DFT results

compound  case  method  remark  result
β-Si3N4  Sb incorporated on the Si sublattice, charge state +1, free-carrier scattering neglected, defect concentration 1 × 10²⁰ cm⁻³  HSE06 (partly with r²SCAN force constants) + T-matrix and Boltzmann transport  the same calculation in r2SCAN missed its lab check on dopants that give free carriers; the defect's scattering is probably a little low; may not be converged in the phonon mesh; this method makes the pure crystal's conductivity far too high  lattice thermal conductivity perpendicular to the c axis at room temperature 56.8 W/(m·K); c-axis lattice thermal conductivity κ_L at room temperature 103 W/(m·K)
one Ir atom filling a single Sc vacancy 0.2 Å beneath the Al/Sc-terminated (111) facet of Al3Sc  -  BEEF-vdW on rescaled rev-vdW-DF2 geometries  the same calculation in rev-vdW-DF2 missed its lab check on pure metals  Ir-for-Sc substitution energy vs. solid iridium and scandium 0.25 eV; segregation energy relative to the equivalent site 4.9 Å below the surface (negative if this site is favored) -1.04 eV
the reaction N2H4* → 2 NH2* on Ir(111) precovered with 13.6 F per nm²  1.03 nm² cell  harmonic transition-state theory on RPBE//rev-vdW-DF2  no saddle, and the path may rise further  log10 k_fwd (s⁻¹) at 200 °C 5.6; log10 k_fwd (s⁻¹) at 300 °C 7.1; log10 k_fwd (s⁻¹) at 400 °C 8.1; log10 of the reverse reaction rate per site in s⁻¹ at unit coverages and 300 °C 9.0
CH3CH2C(C)(O)CHCHC(a) → CH3CH2C(O)CHCHC(a) + C(a) on the rhodium (211) surface  -  rev-vdW-DF2  -  stretched C–C distance of the dissociating bond in the transition state 2.08 angstrom; modulus of the imaginary harmonic frequency of the transition structure on a rigid slab 403 cm⁻¹; net QTAIM charge on the adsorbate in the transition state -1.08 e; ZPE correction to the forward barrier -0.08 eV
the third transition state in the aqueous cleavage of the Si-Si bond of SiH2(SiH3)-SiH3 (a cluster model of silicon) by water (helped by ethylenediamine)  3 further explicit waters, etchant at 1 mol/L, associative path; at this point: H transfer  B3LYP-D4/C-PCM  -  Si-Si bond distance (bond to the leaving group) 6.265 angstrom; imaginary frequency magnitude 621 cm⁻¹
fcc Cu(111) / 3 atomic planes of hcp Ti(0001) / 7 atomic planes of N-terminated rock-salt TiN(111) / fcc Cu(111) junction  listed from the bottom up, matched at 13:9:9:13 surface cells, strained by up to 2.1%, each crystal's close-packed rows turned from the last one's by 14° then 0° then 14°, the two leads aligned  RPBE  the same calculation in r2SCAN missed its lab check; an idealized interface  work of adhesion (between the lower Cu and the Ti) 2.63 J/m²; work of adhesion (between the Ti and the TiN) 6.32 J/m²; work of adhesion W_ad of the interface between TiN and the top Cu layer 0.89 J/m2
reaction TiBr* → Ti* + Br* on Si-terminated TiSi(210) (axes b < c < a)  -  r²SCAN+rVV10//rev-vdW-DF2  the same calculation in rev-vdW-DF2 missed its lab check  energy barrier for the surface reaction from the adsorbed initial state 1.20 eV
In-Ga-O in the amorphous phase (In:Ga at. ratio 2:1)  O atom (bonded to 2 In and 1 Ga; to 3 In without the defect; 3.73 Å from the defect) at interstitial H (charge +1; as a hydroxyl; nearest metals Ga at 2.3 Å, Ga at 2.5 Å, In at 2.7 Å, In at 3.1 Å and In at 3.3 Å)  LAK on r²SCAN geometries  such values missed their lab check; a learned potential made the glass; includes a lasting rearrangement of the glass  ¹⁷O C_Q 4.98 MHz